bixbyite In2O3 (space group Ia-3), Zn on In's site next to Zr on In's site, in its lowest form at each charge by HSE06 (remark: the pair may not be bound; the supercell may bias an open shell's anisotropy; not checked against measurements) → formation energy change ΔE_form at the VBM for defect charge +2 and a -1.5% hydrostatic change in cell volume -22 meV, formation energy change ΔE_form at the VBM for defect charge +2 and a +1.5% hydrostatic change in cell volume 15 meV, strain-induced change in formation energy of the defect in charge state +2 with the Fermi level at the valence band maximum, most favourable orientation, (001) biaxial strain of -2% -183 meV, strain-induced change in formation energy of the defect in charge state +2 with the Fermi level at the valence band maximum, most favourable orientation, (001) biaxial strain of +2% -11 meV, formation enthalpy change of the defect in charge state +2 with uniaxial loading along [110] to -1% strain, preferred orientation, Fermi energy at the valence-band edge -33 meV, formation enthalpy change of the defect in charge state +2 with uniaxial loading along [110] to +1% strain, preferred orientation, Fermi energy at the valence-band edge -3 meV